Simulation summary

crystal & space group & case & functional & remark & result \\
\hline
hexagonal YNiBi & No. 194 & - & DFT (LDA) & - & C$_{44}$ 47.41 GPa; Voigt-Reuss-Hill Poisson ratio ν$_{VRH}$ 0.376; polycrystalline longitudinal sound velocity 3.751 km s⁻¹; transverse wave speed c$_T$ in a polycrystalline solid 1.672 km s⁻¹; elastic Debye temperature θ$_D$ 203.7 K \\
Zn2AsBr & I-42d & - & DFT-HSE06 & - & theoretical band-gap energy 2.17 eV \\
monoclinic Sr$_5$Ca$_3$N$_4$Se & No. 8 & - & PBEsol+D3(BJ) & doubtful: it includes the strain energy of another functional's geometry & ΔH$_f$ -0.95 eV/atom \\
tetragonal RuCu$_2$ & No. 139 & - & DFT-r2SCAN & - & basal-plane resistivity scaling figure of merit (ρ$_{0λ}$) 4.909 10⁻¹⁶ Ω m²; ρλ along the c-axis 17.24 10⁻¹⁶ Ω m² \\
Pb2SiGe5 & Cm & - & DFT-PBEsol & - & polycrystalline longitudinal sound velocity 3.751 km s⁻¹; transverse wave speed c$_T$ in a polycrystalline solid 2.064 km s⁻¹; elastic Debye temperature θ$_D$ 229.8 K \\
orthorhombic V$_5$Pd & No. 65 & -0.75% [001] uniaxial strain & r2SCAN+rVV10 & - & volume per atom 13.3 Å³ per atom \\
CsRbLiAlH6 & P3m1 & - & r2SCAN+SOC & - & volume per atom 15.5 Å³ per atom \\
rhombohedral Sc$_2$ZnGeO$_6$ & No. 146 & - & DFT (LDA) & - & effective mass of electrons 0.51 m0 \\
monoclinic CdSbO$_2$F & No. 11 & +1% (100) biaxial strain & SevenNet-l3i5+D3(BJ) (machine-learned potential) & - & strain-induced change in total energy 1.162 meV per atom; average in-plane stress (tensile positive) 1.184 GPa \\
rhombohedral FrPtF$_6$ & No. 166 & +1% (0001) biaxial strain & r2SCAN-L & - & volume per atom 18.5 Å³ per atom \\
trigonal NiAuPb$_2$ & No. 164 & - & PET-OMat-S (machine-learned potential) & - & K$_0$ 67 GPa \\
Ag2CdSnTe4 & I-42m & - & PET-MAD-S 1.6+D3(BJ) (machine-learned potential) & - & ΔH$_f$ -0.24 eV/atom \\